With GGA-PBE, we obtain for Na2LiCu3Cl6 [P31m] an isotropic shear modulus μ (Hill approximation) of 6.10 GPa, an E_Hill of 17.11 GPa, a maximum zone-centre vibrational frequency of the computational cell of 374.4 1/cm and an energy relative to the composition-weighted average of LiCuCl2 and NaCuCl2 in their P3m1 forms of -4.056 meV atom⁻¹. Calculations on YScInN3 [C2/m] with PET-OMat-S+D3(BJ) (machine-learned potential) yield an isotropic shear modulus μ (Hill approximation) of 105.2 GPa, an E_Hill of 261.5 GPa and a polycrystalline Poisson's ratio ν (Hill average) of 0.243. With MACE-MPA-0 (machine-learned potential), we obtain for high-temperature tetragonal niobium oxyphosphate an isotropic shear modulus μ (Hill approximation) of 53.59 GPa, an E_Hill of 134.8 GPa, a c11 of 255.4 GPa, a c12 of 69.69 GPa, a c13 of 41.86 GPa and a c33 of 104.3 GPa. With PET-OMat-S (machine-learned potential), we obtain for YSc2In2N5 [R3m] an isotropic shear modulus μ (Hill approximation) of 94.92 GPa, an E_Hill of 240.0 GPa, a c11 of 332.0 GPa, a c12 of 106.1 GPa, a c13 of 84.05 GPa and a c33 of 317.3 GPa. With PET-OMAD-S+D3(BJ) (machine-learned potential), we obtain for ZnCdS2 [P-4m2] an isotropic shear modulus μ (Hill approximation) of 23.33 GPa, an E_Hill of 63.21 GPa, an energy relative to the composition-weighted average of ZnS and CdS in their F-43m forms of 14.04 meV atom⁻¹, a polycrystalline Poisson's ratio ν (Hill average) of 0.355, a polycrystalline longitudinal sound velocity of 4.681 km s⁻¹ and a transverse acoustic velocity v_T in polycrystalline form of 2.220 km s⁻¹. With GFN1-xTB (tight binding), we obtain for In3PAs2 [Imm2] an isotropic shear modulus μ (Hill approximation) of 17.28 GPa, an E_Hill of 47.12 GPa, a maximum zone-centre vibrational frequency of the computational cell of 326.2 1/cm, a polycrystalline Poisson's ratio ν (Hill average) of 0.363, a Vickers hardness H_V from an empirical formula of 2.610 GPa and a polycrystalline longitudinal sound velocity of 3.904 km s⁻¹. With PET-OMAD-S (machine-learned potential), we obtain for NaYZnN2 [I4mm] an isotropic shear modulus μ (Hill approximation) of 41.91 GPa, an E_Hill of 108.6 GPa, a c11 of 147.2 GPa, a c12 of 42.87 GPa, a c13 of 44.05 GPa and a c33 of 271.1 GPa. Calculations on zinc-blende gallium phosphide with PET-OMAD-S (machine-learned potential) yield an isotropic shear modulus μ (Hill approximation) of 44.90 GPa, an E_Hill of 113.1 GPa, a c11 of 118.7 GPa, a c12 of 58.06 GPa, a c44 of 58.39 GPa and a polycrystalline Poisson's ratio ν (Hill average) of 0.259. In experiments on it, the shear modulus is 58 GPa (zincblende, isotropic polycrystal average), the Young's modulus is 142.9 GPa (zincblende, isotropic polycrystal average), the C11 is 141.2 GPa (zincblende, single crystal, 300 K, n-type, 1-8e16 cm-3), the C12 is 62.03 GPa, the C44 is 70.33 GPa (single crystal, 300 K) and the Poisson's ratio is 0.31 (single crystal). Calculations on Fe2CoPd [P4/mmm] with SevenNet-l3i5 (machine-learned potential) (remark: doubtful: it relaxed to a cell whose proportions differ from the given one's by over 8%) yield an isotropic shear modulus μ (Hill approximation) of 60.26 GPa, an E_Hill of 159.2 GPa, a c11 of 263.8 GPa, a c12 of 36.43 GPa, a c13 of 133.9 GPa and a c33 of 203.2 GPa. Calculations on Ba2SrHf2TiO9 [Cmmm] with MACE-MPA-0 (machine-learned potential) yield an isotropic shear modulus μ (Hill approximation) of 97.52 GPa, an E_Hill of 243.8 GPa, a maximum zone-centre vibrational frequency of the computational cell of 770.5 1/cm, a polycrystalline Poisson's ratio ν (Hill average) of 0.250, a polycrystalline longitudinal sound velocity of 6.380 km s⁻¹ and a transverse acoustic velocity v_T in polycrystalline form of 3.683 km s⁻¹. With GGA-PBE, we obtain for Pb2SnS2Se [Cm] an isotropic shear modulus μ (Hill approximation) of 22.49 GPa, an E_Hill of 56.65 GPa, a polycrystalline Poisson's ratio ν (Hill average) of 0.260, a polycrystalline longitudinal sound velocity of 3.190 km s⁻¹ and a transverse acoustic velocity v_T in polycrystalline form of 1.818 km s⁻¹. Calculations on In2GaAl3Sb6 [Cm] with GGA-PBEsol yield an isotropic shear modulus μ (Hill approximation) of 26.07 GPa, an E_Hill of 66.54 GPa, a polycrystalline Poisson's ratio ν (Hill average) of 0.276 and a Vickers hardness H_V from an empirical formula of 3.936 GPa. With MACE-MPA-0 (machine-learned potential), we obtain for NaLi5MnCl8 [Immm] an isotropic shear modulus μ (Hill approximation) of 16.57 GPa, an E_Hill of 41.87 GPa, a maximum zone-centre vibrational frequency of the computational cell of 358.4 1/cm, an energy relative to the composition-weighted average of Na6MnCl8 and Li6MnCl8 in their Fm-3m forms of 8.438 meV atom⁻¹, a polycrystalline Poisson's ratio ν (Hill average) of 0.263 and a polycrystalline longitudinal sound velocity of 4.810 km s⁻¹. With PET-OMat-S (machine-learned potential), we obtain for Ta2NbSi6 [C222] an isotropic shear modulus μ (Hill approximation) of 129.0 GPa, an E_Hill of 311.9 GPa, a polycrystalline Poisson's ratio ν (Hill average) of 0.209, a polycrystalline longitudinal sound velocity of 6.699 km s⁻¹, a transverse acoustic velocity v_T in polycrystalline form of 4.065 km s⁻¹ and a θ_D from elastic constants of 545.6 K. Calculations on CsRb3H4 [Pm-3m] with SevenNet-0+D3(BJ) (machine-learned potential) yield an isotropic shear modulus μ (Hill approximation) of 6.87 GPa, an E_Hill of 17.82 GPa, a maximum zone-centre vibrational frequency of the computational cell of 492.0 1/cm and an energy relative to the composition-weighted average of CsH and RbH in their Fm-3m forms of 4.337 meV atom⁻¹. Calculations on Mg3Ag5 [C222] with PET-OMAD-S (machine-learned potential) yield an isotropic shear modulus μ (Hill approximation) of 27.39 GPa, an E_Hill of 73.63 GPa, a maximum zone-centre vibrational frequency of the computational cell of 281.7 1/cm, a polycrystalline Poisson's ratio ν (Hill average) of 0.344, a polycrystalline longitudinal sound velocity of 3.958 km s⁻¹ and a transverse acoustic velocity v_T in polycrystalline form of 1.930 km s⁻¹. Calculations on Si2SnGe [P-4m2] with r²SCAN yield an isotropic shear modulus μ (Hill approximation) of 50.34 GPa, an E_Hill of 122.8 GPa, an energy relative to the composition-weighted average of SiSn and SiGe in their F-43m forms of 41.08 meV atom⁻¹, a polycrystalline Poisson's ratio ν (Hill average) of 0.220, a polycrystalline longitudinal sound velocity of 5.760 km s⁻¹ and a transverse acoustic velocity v_T in polycrystalline form of 3.451 km s⁻¹. With PET-OMat-S (machine-learned potential), we obtain for Sc2FeCoO6 [R3] an isotropic shear modulus μ (Hill approximation) of 82.87 GPa, an E_Hill of 214.8 GPa, a c11 of 294.2 GPa, a c12 of 149.4 GPa, a c13 of 111.8 GPa and a c33 of 257.6 GPa. With GGA-PBEsol, we obtain for InGaS3 [Cc] an isotropic shear modulus μ (Hill approximation) of 16.73 GPa, an E_Hill of 41.39 GPa, a polycrystalline Poisson's ratio ν (Hill average) of 0.237, a polycrystalline longitudinal sound velocity of 3.519 km s⁻¹ and a transverse acoustic velocity v_T in polycrystalline form of 2.066 km s⁻¹. With MACE-MPA-0 (machine-learned potential), we obtain for MoGeSi [I4mm] an isotropic shear modulus μ (Hill approximation) of 143.7 GPa, an E_Hill of 344.1 GPa, a c11 of 381.8 GPa, a c12 of 116.4 GPa, a c13 of 84.61 GPa and a c33 of 372.0 GPa. With SevenNet-0 (machine-learned potential), we obtain for Ge2SiN4 [Cc] an isotropic shear modulus μ (Hill approximation) of 105.3 GPa and an E_Hill of 269.6 GPa. With SevenNet-0 (machine-learned potential), we obtain for Ag2Cu3Al5 [C2/m] an isotropic shear modulus μ (Hill approximation) of 17.97 GPa, an E_Hill of 50.76 GPa and a maximum zone-centre vibrational frequency of the computational cell of 343.1 1/cm. Calculations on Cr2Te3 (chromium(III) telluride) [R-3] with PET-OMat-S (machine-learned potential) yield an isotropic shear modulus μ (Hill approximation) of 26.36 GPa, an E_Hill of 62.64 GPa, a c11 of 70.53 GPa, a c12 of 17.06 GPa, a c13 of 19.52 GPa and a c33 of 50.82 GPa. Calculations on BaSrZnTeO6 [F-43m] with GGA-PBE (remark: doubtful) yield an isotropic shear modulus μ (Hill approximation) of 54.03 GPa, an E_Hill of 139.6 GPa, a polycrystalline Poisson's ratio ν (Hill average) of 0.292, a polycrystalline longitudinal sound velocity of 5.502 km s⁻¹, a transverse acoustic velocity v_T in polycrystalline form of 2.983 km s⁻¹ and a θ_D from elastic constants of 410.6 K. With EAM (force field), we obtain for CuAg4Al [Pm] an isotropic shear modulus μ (Hill approximation) of 36.39 GPa, an E_Hill of 98.37 GPa, a maximum zone-centre vibrational frequency of the computational cell of 260.8 1/cm and an energy relative to the composition-weighted average of Cu5Al and Ag5Al in their P2/m forms of 17.19 meV atom⁻¹. With GGA-PBEsol, we obtain for Cs2MgZnF6 [Fm-3m] an isotropic shear modulus μ (Hill approximation) of 36.57 GPa, an E_Hill of 94.10 GPa, a maximum zone-centre vibrational frequency of the computational cell of 413.2 1/cm, an energy relative to the composition-weighted average of CsMgF3 and CsZnF3 in their Pm-3m forms of 1.097 meV atom⁻¹, a polycrystalline Poisson's ratio ν (Hill average) of 0.287 and a polycrystalline longitudinal sound velocity of 4.795 km s⁻¹. Calculations on Hg2TeSe [P-4m2] with GGA-PBEsol (remark: doubtful) yield an isotropic shear modulus μ (Hill approximation) of 11.90 GPa, an E_Hill of 32.86 GPa, a polycrystalline Poisson's ratio ν (Hill average) of 0.381, a polycrystalline longitudinal sound velocity of 2.793 km s⁻¹, a transverse acoustic velocity v_T in polycrystalline form of 1.224 km s⁻¹ and a θ_D from elastic constants of 129.9 K. Calculations on AlIn3PAs2Sb [Pm] with GGA-PBE (remark: doubtful) yield an isotropic shear modulus μ (Hill approximation) of 27.34 GPa, an E_Hill of 69.55 GPa, a polycrystalline Poisson's ratio ν (Hill average) of 0.272, a Vickers hardness H_V from an empirical formula of 4.128 GPa, a polycrystalline longitudinal sound velocity of 4.233 km s⁻¹ and a transverse acoustic velocity v_T in polycrystalline form of 2.368 km s⁻¹. With GGA-PBEsol, we obtain for In3PAsSb [P3m1] an isotropic shear modulus μ (Hill approximation) of 24.60 GPa, an E_Hill of 64.09 GPa, a c11 of 90.40 GPa, a c12 of 38.45 GPa, a c13 of 31.64 GPa and a c33 of 102.3 GPa. Calculations on Ga4Al2As3P3 [P1] with GFN1-xTB (tight binding) yield an isotropic shear modulus μ (Hill approximation) of 34.27 GPa, an E_Hill of 86.71 GPa, a maximum zone-centre vibrational frequency of the computational cell of 388.9 1/cm, an energy relative to the composition-weighted average of Ga2AlP3 and Ga2AlAs3 in their Cc forms of -23.61 meV atom⁻¹, a polycrystalline Poisson's ratio ν (Hill average) of 0.265 and a Vickers hardness H_V from an empirical formula of 5.175 GPa. With PET-MAD-S 1.6 (machine-learned potential), we obtain for Ag2CdSn [P21/m] an isotropic shear modulus μ (Hill approximation) of 15.97 GPa and an E_Hill of 44.54 GPa. With GFN1-xTB (tight binding), we obtain for Ga4AsP3 [P-43m] an isotropic shear modulus μ (Hill approximation) of 34.69 GPa, an E_Hill of 88.69 GPa, an energy relative to the composition-weighted average of GaAs and GaP in their F-43m forms of -15.82 meV atom⁻¹, a polycrystalline Poisson's ratio ν (Hill average) of 0.278, a Vickers hardness H_V from an empirical formula of 5.239 GPa and a polycrystalline longitudinal sound velocity of 5.275 km s⁻¹.